Y (#194), slip by 1/3[-1-123] on (11-22) / PBEsol on r2SCAN geometries (remark: not checked against measurements) / unstable stacking fault energy (also relaxed sideways): 547 mJ/m²